Compound	Space group	Case	Functional	Remark	Result
Sc5Ti6B10C6	P3m1, #156	-	r2SCAN+rVV10	-	DFT (r2SCAN+rVV10) work of adhesion to the copper (001) surface 4.45 J m⁻²
TiWB3 (titanium tungsten boride)	Cmcm, #63	partner: Cu(001), face: (1 1 0)	r2SCAN+rVV10	-	DFT (r2SCAN+rVV10) work of adhesion to the copper (001) surface 4.26 J m⁻²; wetting ratio with the copper (001) surface calculated using r2SCAN with the rVV10 van der Waals correction 1.04
Ni9Ge2Si	P-3m1, #164	-	r2SCAN+rVV10	-	DFT (r2SCAN+rVV10) work of adhesion to the copper (001) surface 3.43 J m⁻²; interface energy with Cu(001) (r2SCAN+rVV10) 0.88 J m⁻²; wetting ratio with the copper (001) surface calculated using r2SCAN with the rVV10 van der Waals correction 0.84
Er-Os-Ir compound ErOsIr	Imma, #74	partner: Cu(001)	r2SCAN+rVV10	-	DFT (r2SCAN+rVV10) work of adhesion to the copper (001) surface 3.89 J m⁻²; wetting ratio with the copper (001) surface calculated using r2SCAN with the rVV10 van der Waals correction 0.95
TiNi9Ge2 (titanium nickel germanide)	P4/mmm, #123	partner: Cu(001)	r2SCAN+rVV10	-	DFT (r2SCAN+rVV10) work of adhesion to the copper (001) surface 4.85 J m⁻²; wetting ratio with the copper (001) surface calculated using r2SCAN with the rVV10 van der Waals correction 1.19
TiO2(B)	C2/m, #12	partner: Cu(001)	r2SCAN+rVV10	-	DFT (r2SCAN+rVV10) work of adhesion to the copper (001) surface 0.72 J m⁻²; wetting ratio with the copper (001) surface calculated using r2SCAN with the rVV10 van der Waals correction 0.18; interface energy with Cu(001) (r2SCAN+rVV10) 2.11 J m⁻²
Ta2N3Cl	C2/m, #12	partner: Cu(001)	r2SCAN+rVV10	-	DFT (r2SCAN+rVV10) work of adhesion to the copper (001) surface 0.35 J m⁻²; wetting ratio with the copper (001) surface calculated using r2SCAN with the rVV10 van der Waals correction 0.09; interface energy with Cu(001) (r2SCAN+rVV10) 2.00 J m⁻²
Hf(CN2)2	Pbcn, #60	partner: Cu(001), face: (1 0 0)	r2SCAN+rVV10	relaxed again to a b axis 9% shorter than its try's	DFT (r2SCAN+rVV10) work of adhesion to the copper (001) surface 0.88 J m⁻²
Ta2N3F	P21	-	r2SCAN+rVV10	-	DFT (r2SCAN+rVV10) work of adhesion to the copper (001) surface 1.57 J m⁻²; interface energy with Cu(001) (r2SCAN+rVV10) 1.83 J m⁻²; wetting ratio with the copper (001) surface calculated using r2SCAN with the rVV10 van der Waals correction 0.38
Ti-Ir-Ga compound Ti2Ir5Ga	P4/mmm, #123	partner: Cu(001), face: (0 0 1)	r2SCAN+rVV10	-	DFT (r2SCAN+rVV10) work of adhesion to the copper (001) surface 4.01 J m⁻²; wetting ratio with the copper (001) surface calculated using r2SCAN with the rVV10 van der Waals correction 0.98